First-principles data

* C8H7CuO2S (Pc), free carriers (electrons): r²SCAN with spin–orbit coupling (remark: The undoped crystal's own electrons and holes change the coefficient by 10 μV/K or more up to 10¹⁸ per cm³ at 900 K, and the second set's often at heavier doping and lower temperature too. Those values hang on the gap, and on giving electrons and holes the same relaxation time. r2SCAN usually makes a gap too narrow. HSE06 gives these bands a gap of 2.22 eV) peak thermoelectric power factor per relaxation time at 300 K 3.3 ×10¹⁰ W/(m K² s), peak thermoelectric power factor per relaxation time at 600 K 6.7 ×10¹⁰ W/(m K² s), peak thermoelectric power factor per relaxation time at 900 K 9.3 ×10¹⁰ W/(m K² s)
* Ca3In2As4 (Pnnm), p-type carriers: HSE06 with spin–orbit coupling peak relaxation-time-normalized power factor at 300 K with S at least 100 μV K⁻¹ in absolute value 2.2 ×10¹⁰ W/(m K² s)
* Ba6Hf5S16 (I4/mmm), p-type carriers: HSE06 with spin–orbit coupling peak thermoelectric power factor per relaxation time at 300 K 14 ×10¹⁰ W/(m K² s), peak thermoelectric power factor per relaxation time at 600 K 26 ×10¹⁰ W/(m K² s), peak thermoelectric power factor per relaxation time at 900 K 39 ×10¹⁰ W/(m K² s)
* Ag2TiO3 (C2/c), p-type carriers: HSE06 with spin–orbit coupling peak thermoelectric power factor per relaxation time at 600 K 15 ×10¹⁰ W/(m K² s), peak thermoelectric power factor per relaxation time at 900 K 17 ×10¹⁰ W/(m K² s)
* Sr2CaMoO6 (P2_1/c), p-type carriers: r²SCAN with spin–orbit coupling (remark: The holes are so heavy that they may hop rather than move in bands, which the calculation assumes) peak thermoelectric power factor per relaxation time at 300 K 11 ×10¹⁰ W/(m K² s), peak thermoelectric power factor per relaxation time at 600 K 12 ×10¹⁰ W/(m K² s), peak thermoelectric power factor per relaxation time at 900 K 14 ×10¹⁰ W/(m K² s)
* CsCOF3 (P21/c), holes: r²SCAN with spin–orbit coupling (remark: The holes are so heavy that they may hop rather than move in bands, which the calculation assumes) peak thermoelectric power factor per relaxation time at 900 K 1.8 ×10¹⁰ W/(m K² s)
* As2Te2S (R-3m), free carriers (electrons): r²SCAN with spin–orbit coupling (remark: The undoped crystal's own electrons and holes change the coefficient by 10 μV/K or more up to 10¹⁸ per cm³ at 600 K and up to 10¹⁹ at 900 K, and the second set's often at heavier doping and lower temperature too. Those values hang on the gap, and on giving electrons and holes the same relaxation time. r2SCAN usually makes a gap too narrow. HSE06 gives these bands a gap of 0.81 eV) peak relaxation-time-normalized power factor at 600 K with S at least 100 μV K⁻¹ in absolute value 56 ×10¹⁰ W/(m K² s)
* tetragonal CsHF2, p-type carriers: HSE06 with spin–orbit coupling peak thermoelectric power factor per relaxation time at 300 K 9.6 ×10¹⁰ W/(m K² s), peak thermoelectric power factor per relaxation time at 600 K 15 ×10¹⁰ W/(m K² s), peak thermoelectric power factor per relaxation time at 900 K 15 ×10¹⁰ W/(m K² s)
* AlPSe4 (P-42c), p-type carriers: HSE06 with spin–orbit coupling peak thermoelectric power factor per relaxation time at 300 K 4.7 ×10¹⁰ W/(m K² s), peak thermoelectric power factor per relaxation time at 600 K 10 ×10¹⁰ W/(m K² s), peak thermoelectric power factor per relaxation time at 900 K 16 ×10¹⁰ W/(m K² s)
* CdIn4As4Se (R3m), p-type carriers: r²SCAN with spin–orbit coupling (remark: The undoped crystal's own electrons and holes change the coefficient by 10 μV/K or more up to 10¹⁸ per cm³ at 300 K, up to 10¹⁹ at 600 K and up to 10²⁰ at 900 K, and the second set's often at heavier doping and lower temperature too. Those values, of which some even have their sign reversed, hang on the gap, and on giving electrons and holes the same relaxation time. r2SCAN usually makes a gap too narrow. HSE06 gives these bands a gap of 0.35 eV) peak thermoelectric power factor per relaxation time at 900 K 28 ×10¹⁰ W/(m K² s)
* Ge3Te2Se (P3m1), free carriers (electrons): HSE06 with spin–orbit coupling peak thermoelectric power factor per relaxation time at 600 K 130 ×10¹⁰ W/(m K² s), peak thermoelectric power factor per relaxation time at 900 K 230 ×10¹⁰ W/(m K² s)
* Al8C3N4 (R-3m), free carriers (electrons): HSE06 with spin–orbit coupling peak thermoelectric power factor per relaxation time at 300 K 0.67 ×10¹⁰ W/(m K² s), peak thermoelectric power factor per relaxation time at 600 K 2.2 ×10¹⁰ W/(m K² s), peak thermoelectric power factor per relaxation time at 900 K 4.2 ×10¹⁰ W/(m K² s)